Crystal, Space group, System, Functional, Remark, Result
trigonal CdMgS2, P3m1, on the lattice of MgZnS2, SCAN+rVV10, -, directional harmonic mean hole mass ⟨1/mh*⟩⁻¹ 0.577 mₑ
rhombohedral Be2Cd5S6Se, R3m, -, AK13, -, directional harmonic mean hole mass ⟨1/mh*⟩⁻¹ 0.745 mₑ
orthorhombic WMo3Te8, Imm2, "-2.4% uniaxial strain along [100], other dimensions held", rev-vdW-DF2, doubtful, directional harmonic mean hole mass ⟨1/mh*⟩⁻¹ 0.651 mₑ
AlGaSe2, Cm, -, r²SCAN+D3(BJ), -, directional harmonic mean hole mass ⟨1/mh*⟩⁻¹ 0.403 mₑ
monoclinic RuY2LiO6, P21/c, -, DFT (PBEsol), doubtful: the gap is so narrow that the bands may be inverted, directional harmonic mean hole mass ⟨1/mh*⟩⁻¹ 2.151 mₑ
trigonal AlSiO3, P-31m, +1% biaxial strain in the (0001) plane, GLLB-SC, -, directional harmonic mean hole mass ⟨1/mh*⟩⁻¹ 0.931 mₑ
rhombohedral lanthanum gallate, -, +5.4% shear strain between [0001] and [1-100], mBJ, -, directional harmonic mean hole mass ⟨1/mh*⟩⁻¹ 1.391 mₑ
cubic CdBa2SeO6, Fm-3m, -, TASK, doubtful, directional harmonic mean hole mass ⟨1/mh*⟩⁻¹ 1.592 mₑ
orthorhombic carbon disulfide, Pbcn, -, r²SCAN+rVV10, -, directional harmonic mean hole mass ⟨1/mh*⟩⁻¹ 1.165 mₑ
triclinic C18H4F4N4Se4, P-1, -, r²SCAN+D3(BJ), doubtful, directional harmonic mean hole mass ⟨1/mh*⟩⁻¹ 2.260 mₑ
C5H11NO2, P21/c, at 4 GPa, r²SCAN+D3(BJ), doubtful, directional harmonic mean hole mass ⟨1/mh*⟩⁻¹ 3.252 mₑ
rhombohedral CuYF6, R-3m, -, PBEsol+SOC, doubtful: the gap is so narrow that the bands may be inverted, directional harmonic mean hole mass ⟨1/mh*⟩⁻¹ 1.434 mₑ
orthorhombic Au2PbSiSe4, I222, -, DFT (PBEsol), doubtful: it relaxed to a cell whose proportions differ from the given one's by over 8%, directional harmonic mean hole mass ⟨1/mh*⟩⁻¹ 0.380 mₑ
monoclinic YLi2AsO4, P2/m, -, DFT (PBEsol), -, directional harmonic mean hole mass ⟨1/mh*⟩⁻¹ 0.681 mₑ; median energy of optical transitions 6.127 eV
monoclinic C7H6N2, P21, -, DFT (LDA), doubtful, directional harmonic mean hole mass ⟨1/mh*⟩⁻¹ 7.147 mₑ
orthorhombic ZnMgS2, Pmc21, -, DFT (r2SCAN), -, directional harmonic mean hole mass ⟨1/mh*⟩⁻¹ 0.617 mₑ